Simulation summary

We ran r2SCAN+rVV10 on a neutral Ga atom on Al's site in bare AlSb(110) (1.61 nm² surface cell) (remark: this method missed its lab check) and found that its segregation energy from the sixth atomic layer to the top atomic layer, negative if favourable is -0.16 eV, its segregation energy from the 6th to the 2nd atomic layer, negative if favorable is 0.03 eV, its subsurface segregation energy from layer 6 to layer 3, negative if favored is -0.01 eV and its E_seg, 6th → 4th layer (negative if favorable) is 0.00 eV.
We ran RPBE//r2SCAN+rVV10 on a neutral N atom on Sb's site in bare AlSb(110) (1.61 nm² surface cell) (remark: r2SCAN+rVV10 missed its lab check) and found that its segregation energy from the sixth atomic layer to the top atomic layer, negative if favourable is -0.82 eV, its segregation energy from the 6th to the 2nd atomic layer, negative if favorable is -0.60 eV, its subsurface segregation energy from layer 6 to layer 3, negative if favored is 0.06 eV and its E_seg, 6th → 4th layer (negative if favorable) is -0.10 eV.